Simulation summary

Within GGA-PBEsol, orthorhombic palladium selenide Pd17Se14 (Cmmm, orthorhombic) is found to have a net magnetic moment μ of 0.00 Bohr magnetons per atom.
Nd7ThRu8O24 (Pm) was studied in r²SCAN (remark: 4f moments left out; the magnetic order is undecided), where its largest atomic magnetic moment equals 0.56 μB, its magnetization equals 0.17 T, its spin polarization ratio at the Fermi energy (absolute value) equals 100 % and its energy of the lowest non-ferromagnetic order relative to the ferromagnetic state equals 2 meV per magnetic atom.
monoclinic magnesium vanadium oxide MgV2O6 (C2/m, monoclinic) was studied in DD-r²SCANH, where its calculated electronic band gap equals 5.28 eV.
Within r²SCAN+rVV10, monoclinic InSbO2F4 (P2_1/c, monoclinic) is found to have a calculated electronic band gap of 2.01 eV.
triclinic KTlAl2As4S10 (P1, triclinic) was studied in r²SCAN, where its heat of formation equals -0.66 eV atom⁻¹.
triclinic hafnium tin oxide Hf5Sn7O24 (P1, triclinic) was studied in G0W0 with the Bethe-Salpeter equation (from r²SCAN), where its calculated G0W0+BSE optical gap equals 4.96 eV, its lowest direct exciton energy (G0W0+BSE) equals 5.03 eV and its calculated binding energy of the exciton associated with the optical gap equals 0.29 eV.
tetragonal NaSrWReO8 (I-4, tetragonal) was studied in r²SCAN, where its compression modulus equals 50 GPa.
Mg2Ti3Pd17Au6 (P4/mmm) was studied in r²SCAN, where its net magnetic moment μ equals 0.00 Bohr magnetons per atom.
Within RPBE, a (10-11) slab of rhombohedral Ba3La13Bi12 intermetallic (R3, rhombohedral) is found to have a N adsorption energy (RPBE) of -2.01 eV.
Within r²SCAN+rVV10, AuInO2 (R-3m) is found to have a volume of 14.6 Å3/atom.
Within r²SCAN, Zr7Nb2N9 (Fm-3m) is found to have a total density of states (TDOS) at E_F of 0.371 per eV per atom.
Within r²SCAN+rVV10, the (01-13) trigonal BaLa2O2N surface (P-3m1, trigonal) is found to have a workfunction of 2.41 eV.